Calculated properties

DFT (r2SCAN) predicts that a neutral Te vacancy (next to 1 Mo and 2 Zr) in a sheet of ZrMo2Se4Te2 (27-atom cell) (remark: doubtful) has an electron work function of 4.98 eV.
DFT (r2SCAN) predicts that Ta2RuCoNi4 (space group #65) has an average volume per atom of 12.4 Å3/atom.
TASK predicts that lead replacing titanium in MAX-phase Ti2AlN (dopant: Pb, 2.78%) has a DOS within ~0.4 eV of EF of 0.393 states/eV per atom.
DFT (r2SCAN) predicts that Na3HClF (space group #12) (remark: doubtful: the cell and its end members may not have kept one structure) has a mixing energy relative to Na3HF2 and Na3HCl2 in the P-3m1 structure of 58.44 meV/atom.
r2SCAN+rVV10 gives a neutral magnesium vacancy (next to 2 Ga and 10 Mg) in Mg14CrGa (space group #187) (32 atoms per supercell) (remark: doubtful) a total spin magnetic moment of the cell of 8.172 μ_B.
DFT (r2SCAN) predicts that BaIrO5(001) (space group #2) (13.2 Å thick film) has a DOS within ~0.2 eV of EF of 0.636 states/eV per atom.
DFT (r2SCAN) gives Pb6TeSe3Br4 (space group #1) an average volume per atom of 35.9 Å3/atom.
DFT (r2SCAN) gives cadmium replacing aluminum in ZrCu4Al (space group #216) (dopant: Cd, 25%) a lattice parameter a of 6.935 Å, a mean dopant–neighbour distance over the 16 closest atoms of 2.928 Å and a volume change per atom of 0.935 %.
PET-OMAD-S (machine-learned potential) gives Ag2HgSiS4 (space group #121) a bulk modulus of 65 GPa.
DFT (r2SCAN) gives TiNbCN(110) (space group #109) (7.7 Å thick film) a surface energy per unit area of 3.15 J/m^2.
DFT-PBEsol gives Sn substituting for Ga (11-fold site) in YZnGa5 (space group P4/mmm) (1 in 20) a DOS within ~0.4 eV of EF of 0.361 states/eV per atom.
hybrid DFT (HSE06) predicts that AgCuGa2TeSe3 (space group P1) has a density of 5.617 g/cc, a mean nearest-neighbour (NN) spacing of 2.484 Å, a lattice parameter a of 5.890 Å, a unit cell dimension b of 5.954 Å, a lattice parameter c of 7.011 Å and an average distance d_avg from Te to the 4 nearest atoms of 2.641 Å.
hybrid DFT (HSE06) gives Pt2AuGa2(100) (space group #127) (3.7 Å thick film) an electron work function of 4.75 eV.
DFT-PBEsol gives SrLa2(10-11) (space group #164) (9.3 Å thick film) an electron work function of 2.79 eV.
PET-OMat-S (machine-learned potential) gives Hf2Ni2Zn3(001) (space group #12) (11.6 Å thick film) a surface energy per unit area of 1.47 J/m^2.
DFT-PBEsol predicts that a neutral Se-on-Te antisite in Zn4S2SeTe (space group Pmm2) (32-atom cell) has a calculated widest band gap in the vicinity of the Fermi level of 1.069 eV and a calculated E_gap (HOMO-LUMO) of 1.069 eV.